Calculated properties

transition-state theory on HSE06-D3(BJ)//r2SCAN+rVV10 with a CCSD(T) cluster correction gives the reaction CH4(g) + H* → CH3* + H2(g) (exchange with a surface group; the two bonds swap partners) at a surface Si atom on H-covered 4H-SiC(11-20) (1.07 nm² cell) (remark: not checked against measurements) a log10 of the reaction rate per free site (s⁻¹) from the gas phase at 1 Torr and 1100 °C of -9.1, a log10 of the reaction rate per free site (s⁻¹) from the gas phase at 1 Torr and 1350 °C of -7.0 and a log10 of the reaction rate per free site (s⁻¹) from the gas phase at 1 Torr and 1600 °C of -5.4. r2SCAN+rVV10 gives an unsupported (100) nanosheet comprising 8 cationic layers of t-Hf0.5Zr0.5O2 (P42/nmc) (orientation referred to a 3.6 Å × 3.6 Å × 5.2 Å cell, cation planes alternately Hf and Zr, 1 surface O per 37 Å² on each face replaced with 2 Cl apiece) (remark: the same calculation in HSE06 missed its lab check; the k-mesh can miss a band edge) a bulk-referenced ionization potential (average of the two surfaces) of 9.00 eV. HSE06-D3(BJ)//r2SCAN+rVV10 predicts that the reaction O-SiH2(NHtBu)* + HCOOH → O-SiH2(O2CH)* + tBuNH2 (co-reactant's ligand exchange; following O-H* + SiH2(NHtBu)2 → O-SiH2(NHtBu)* + tBuNH2; the grafted Si is bonded to one O of the surface) on OH-terminated α-cristobalite SiO2(101) with 4.9 OH nm⁻² as single silanols (simulation box cross-sectional area: 1.63 nm2) (remark: r2SCAN+rVV10 missed its lab check on barriers; a barrierless path may exist; a higher saddle may lie on the way; a lower path may exist; the saddle covers only a later part of the step) has an activation energy from the adsorbed state of 0.34 eV, an energy of the transition state with respect to the infinitely separated reactants of -0.39 eV and an overall barrier for reaction and desorption, taken as the largest uphill energy difference from any earlier to any later state of 0.77 eV. transition-state theory on r2SCAN+rVV10 gives a single Ti adatom at an A step (with a square microfacet) of Mg(0001) (remark: this method missed its lab check on barriers; the search for paths was incomplete; the adatom is metastable, as it's lower once it enters or rearranges the surface; a saddle lies slightly off the traced path) a rate constant k(25 °C) per path for descent of the step by hopping of 1800 s⁻¹, a rate constant k(100 °C) per path for descent of the step by hopping of 130000 s⁻¹, a rate constant k(250 °C) per path for descent of the step by hopping of 1.6e+07 s⁻¹ and a rate constant k(400 °C) per path for descent of the step by hopping of 2.4e+08 s⁻¹. r2SCAN+rVV10 predicts that a surface O atom (bonded to Hf, and to Si of the adsorbate; level with the adsorbate-free surface's top heavy atom) beside the adsorbed product of the step O-SiH2(NHtBu)* + H2O → O-SiH2(OH)* + tBuNH2 (earlier: SiH2(NHtBu)2 binds at O-H and loses NHtBu as tBuNH2) on OH-terminated m-HfO2(-111) (terminal OH: 2.3 nm⁻², bridging OH: 2.3 nm⁻²) (surface concentration Γ = 0.76 nm⁻²) (remark: the product may have lower forms) has a r(O-Hf) of 2.02 Å and a distance from surface O to the bonded Si atom of the adsorbate of 1.64 Å. LDA + Kubo-Greenwood on PBEsol geometries gives randomly distributed W_Cu substitutional defects in Cu [Fm-3m] (defect-to-lattice-site ratio 5.8:100, frozen ions, orientationally averaged) a residual (zero-temperature) resistivity of 91.9 μΩ cm and a specific residual resistivity of the defects ρ0/c of 16 μΩ cm per % of sites. rev-vdW-DF2 gives the TS for inward diffusion of F at Ti(0001) (F at 1.9 at./nm², between its strongest binding sites on the surface and within 2.15 Å below it) (remark: magnetic, but relaxed without spin) a F vibrational frequency (lower of two transverse modes, frozen lattice) of 246 cm-1 and a vibrational wavenumber of F in the frozen host (upper of two modes normal to the path) of 409 cm-1. DFT-PBEsol predicts that Ni48Al12N40 as a non-crystalline solid (melt-quenched, collinear ferromagnetic initialisation) (remark: some light atoms bonded to each other; partly a metal with trapped N2 molecules; its elements have begun to separate, so it may depend on the cell's size; not fully relaxed; a learned potential made the glass) has a shortest Al–Al nearest-neighbor distance of 2.54 Å, a minimum Al–N nearest-neighbour separation of 1.80 Å, a minimum Al–Ni nearest-neighbour separation of 2.29 Å, a shortest N–N nearest-neighbor distance of 1.11 Å, a minimum N–Ni nearest-neighbour separation of 1.71 Å and a shortest Ni–Ni nearest-neighbor distance of 2.30 Å. DFT-PBEsol predicts that Sr-deficient SrZrO3 perovskite (1 Sr vacancy and 2 H on interstitial sites per 8 f.u.) (lowest-energy configuration found, zero stress, space group Pm, pseudocubic axes a ≤ b ≤ c, single-domain response at 0 K and constant strain) (remark: the same calculation in r2SCAN+rVV10 missed its lab check; the cell is polar, so this may be a frozen ferroelectric's response) has an average static dielectric constant of 33.9, a static εr (E ∥ a) of 34.9, a static κ along the b axis of 35.1 and a static permittivity εc of 31.7. transition-state theory on RPBE//r2SCAN+rVV10 predicts that the reaction C(CH3)3* → H* + CH2C(CH3)2(g) (β-hydride elimination; the group's β H atom goes to the Ga atom that bore the alkyl) at a threefold atom at the trench's edge and the dimer atom that it bears (Ga-C(CH3)3 and bare As) on GaAs (001) (beta2(2x4) reconstruction, otherwise clean) (slab model with a 2.55 nm² lateral cell) (remark: not checked against measurements) has a lg(k/s⁻¹) at 400 °C of 8.4, a lg(k/s⁻¹) at 550 °C of 9.5 and a lg(k/s⁻¹) at 700 °C of 10.3. PBE0-D3(BJ)//ωB97X-D3(BJ) predicts that the gas-phase dissociative electron attachment e⁻ + Sc(NH2)(NEtMe)2 → Sc(NH2)(NEtMe)⁻ + NEtMe (remark: not checked against measurements) has a reaction threshold energy from thermochemistry at 0 K of 3.07 eV. DD-r2SCAN + one-dimensional multiphonon theory with HSE06 coupling gives interstitial H in zinc-blende GaP [F-43m] (net spin 0 μB at charge +1 and 1 μB at charge 0, in a metastable form at charge +1) (remark: one charge is never the lowest (negative U); other routes probably dominate; such values missed their lab check badly, and real capture can be far faster) a hole capture cross-section σp at room temperature via direct multiphonon emission, defect charge q = 0 before capture of 3.1e-22 cm². DFT-PBEsol gives Ar solute at the Σ5(210)[001] STGB in bcc Mo (areal solute density 1/0.89 nm⁻²) (remark: only its sign in r2SCAN was checked against measurements) a Rice-Wang embrittlement energy per solute atom, signed negative for embrittlers and positive for cohesion enhancers, solute at its lowest-energy site on either fracture surface of -6.27 eV. DFT-r2SCAN gives an O atom (bonded to 3 In and 1 Ga; 3.10 Å from the defect) at an O vacancy (charge 0; the missing O was bonded to 2 In and 2 Ga; nearest metals Ga at 1.5 Å, Ga at 1.7 Å, In at 2.5 Å, In at 2.7 Å and In at 3.6 Å) in amorphous In-Ga oxide (In:Ga = 3:1) (remark: not checked against measurements; a learned potential made the glass; with the core hole its sign may differ) a ΔEB(O 1s, initial state) with respect to the pristine-film O average of -0.24 eV and a defect-induced initial-state shift in the O 1s binding energy of the same atom of -0.16 eV. r2SCAN with semicore states predicts that an O atom (bonded to 1 In and 3 Zn at 1.94 to 2.16 Å) in amorphous In-Ga-Zn oxide (In:Ga:Zn = 2:1:3) (defect-free, quenched sample 3) (remark: such values missed their lab check; a learned potential made the glass; the sign means little, as η is near 1) has a ¹⁷O quadrupolar coupling constant C_Q of -1.82 MHz. ωB97M-V/SMD//B3LYP-D4 predicts that the first transition state in the aqueous cleavage of the In-As bond of In(OH)2(H2O)-AsH2 (a cluster model of InAs) by acid hydrolysis with H3O⁺ (no further explicit waters, etchant at 1 mol/L, hydrolysis; at this point: 2 H transfers) has a WBI of the In–As bond to the leaving group of 0.81, an intrinsic atomic orbital (IAO) charge on the In center of 1.46 e and a partial charge on the leaving arsenic from intrinsic atomic orbital analysis of 0.11 e. DFT-r2SCAN predicts that a vacant Ge site near the boundary between GeO2 and a Ge(001) substrate (site with 4 bonded Ge neighbours, 5.1 Å into Ge from interface 1) (remark: one site in one model; shallow levels aren't counted) has a thermodynamically stable charge state with the Fermi level at the Ge valence band maximum of -1 e and an equilibrium charge state at EF = EC in Ge of -2 e. DFT-HSE06 predicts that Fe on B's site in BN [F-43m] (charge -1, spin 2, about D2d symmetry, nucleus: B with 4 N at 1.56 to 1.57 Å, 3.61 Å from the atom with the most spin, mean of 6 alike) (remark: in a test radical the isotropic part was over 25% off the all-electron value) has a smallest-magnitude principal value of the ¹¹B hyperfine tensor of -0.59 MHz, a boron-11 HFC principal value (second largest in magnitude) of -0.60 MHz, a ¹¹B hyperfine tensor eigenvalue of largest magnitude of 1.01 MHz and a core-polarization contribution to the ¹¹B isotropic hyperfine coupling constant of 0.00 MHz. r2SCAN+rVV10 predicts that a gain peak (mostly the C-C stretch of C bonded to three C and Ru) in the infrared difference spectrum (after less before, reacting groups only, field normal to the surface, 20 cm-1 line width) of the step Ru(dmbd)(CO)3 → Ru(dmbd)(CO)2* + CO* (dmbd = 2,3-dimethylbutadiene) on clean W(110) (computational cell 1.1 nm² in area) (remark: such values missed their lab check in r2SCAN+rVV10; the product may have lower forms) has a harm. freq. of 1422 cm-1. r2SCAN+rVV10 gives a surface O atom (bonded to 2 Ga, and to Sn of the adsorbate; 1.6 Å below the adsorbate-free surface's top heavy atom) beside the adsorbed product of the step O-SnBr3* + H2O → O-SnBr2(OH)* + HBr (earlier: SnBr4 binds at O-H and loses Br as HBr) on am-InGaZnO4 with a surface OH concentration of 6.9 per nm² (surface concentration Γ = 0.86 nm⁻²) (remark: one small patch, and a learned potential made the glass; the surface is metastable, as it has a lower form; the product may have lower forms) a shortest O-Ga bond distance of 1.81 Å, a longest O–Ga bond of 1.87 Å and a distance from surface O to the bonded Sn atom of the adsorbate of 2.13 Å. PBEsol on HSE06 geometries predicts that the point defect Ru_Ga in α-GaN (Q = +2, S = 1/2, point group ~Cs) has a total gallium spin population of 0.09 electrons, a total nitrogen spin population of 0.36 electrons and a total ruthenium spin population of 0.55 electrons. HSE06 on r2SCAN geometries gives CdTe (space group F-43m) doped with 9.0×10²⁰ cm⁻³ Na occupying 6.25% of the Cd sublattice (periodic dopant array, charge state q = 0, cell fixed to the undoped r2SCAN+rVV10 lattice, no SOC) (remark: not checked against measurements) a dopant scattering strength for holes 0.19 eV from the band edge at scattering vector 0.68 Å⁻¹, as rms matrix element times cell volume of 45 eV Å³. optB88-vdW//rev-vdW-DF2 gives F loss from Ta(NH2)F5* to give Ta(NH2)F4* and F* on the N-terminated (10-11) facet of epsilon-TaN (remark: the same calculation in rev-vdW-DF2 missed its lab check; a bond is so stretched that an adsorbate may be little more than its pieces) an intrinsic activation energy of the surface step, from the adsorbed reactant of 0.07 eV. r2SCAN-D4//ωB97X-D3(BJ) gives the gas-phase dissociative ionization e⁻ + YH(OiPr)2 → YH(OiPr)⁺ + OiPr + 2 e⁻ (remark: not checked against measurements) a reaction threshold energy from thermochemistry at 0 K of 10.38 eV.